Simulation summary

Within PET-OMat-S (machine-learned potential), Ge4S3Se4Sn3 [No. 160] is found to have a cell volume per atom of 24.5 A^3/atom. B2 RuTi [No. 221] (+1.5% uniaxial deformation along [111], cell otherwise fixed) was studied in v2-sregTM, where its density of electronic states g(E) within roughly 0.2 eV on either side of the Fermi level equals 0.244 states/eV per atom and its Fermi-surface average of vF equals 7.040 10⁵ m/s. Within DFT (r2SCAN), Fe2GaC [P63/mmc] (remark: not the ground state) is found to have a ρ_calc of 7.581 g/cm3, a nearest-neighbor distance averaged over all atoms of 2.097 Å, a lattice parameter a of 2.831 Å, a unit-cell edge length c of 12.21 Å and a mean bond length between the Fe site and its 3 nearest neighbours of 1.928 Å. Within DFT (LDA), NiRu5W2 [No. 38] (+2% isotropic strain within the (001) plane) (remark: doubtful: the average over energy may be far from the value at the Fermi level itself, and can even change the other way) is found to have a density of electronic states g(E) within roughly 0.2 eV on either side of the Fermi level of 0.761 states/eV per atom. N2O5Zr4 [No. 108] (+1% isotropic strain within the (110) plane) was studied in MACE-MPA-0+D3(BJ) (machine-learned potential), where its cell volume per atom equals 12.3 A^3/atom. CaSn2SrZn2 [No. 164] was studied in DFT (r2SCAN), where its cell volume per atom equals 26.6 A^3/atom. Within PET-OMAD-S (machine-learned potential), Zr3PdSi3 [C2/m] (+1.5% biaxial strain in the (001) plane) is found to have a cell volume per atom of 17.2 A^3/atom. Within DFT (r2SCAN), GaIn2PtZr4 [No. 107] is found to have a density of electronic states g(E) within roughly 0.4 eV on either side of the Fermi level of 0.653 states/eV per atom and a relative energy vs. I4/mmm ordering of 0.108 meV/atom. Within rev-vdW-DF2, GeO8Pb5 [No. 2] is found to have a median optical transition energy of 4.854 eV. NiPdPt2Si4 [No. 6] was studied in PET-OMat-S (machine-learned potential), where its incompressibility equals 162 GPa. Within HSE06+D3, chlorotrifluoromethane [No. 36] (at 4.5 GPa) is found to have a lattice parameter a of 6.561 Å, a unit-cell edge length b of 8.964 Å, a unit-cell edge length c of 4.373 Å, a ρ_calc of 2.698 g/cm3 and a nearest-neighbor distance averaged over all atoms of 1.409 Å. Within DFT-PBEsol, FeNi5 [No. 189] is found to have a density of electronic states g(E) within roughly 0.2 eV on either side of the Fermi level of 1.054 states/eV per atom, an electron spin polarization in an energy window around EF of -68.74 %, a maximum local spin moment of 2.703 μB, a magnetocrystalline anisotropy energy (MAE, easy axis positive) of 0.014 meV/atom, a MAE per unit volume (positive for easy-axis anisotropy) of 0.211 MJ/m³ and an orbital moment of the most magnetic element of 0.046 μB. Within hybrid DFT (HSE06), AsBiGa2Sn4 [No. 39] is found to have a density of electronic states g(E) within roughly 0.4 eV on either side of the Fermi level of 0.078 states/eV per atom. Within rSCAN, O4Pb2Ti [No. 139] (at 6 GPa) is found to have a calculated lowest direct band-gap energy E_dir of 1.762 eV. As5Ga3Sb2 [No. 44] was studied in revTPSS, where its reciprocal of the direction-averaged inverse hole effective mass equals 0.377 m_0. Within DFT-PBEsol, ditantalum boride [No. 140] (+4.5% isotropic strain within the (001) plane) is found to have a density of electronic states g(E) within roughly 0.2 eV on either side of the Fermi level of 0.526 states/eV per atom, a strain energy Es of 78.50 meV/atom and an average in-plane stress (σxx + σyy)/2 (tensile > 0) of 20.31 GPa.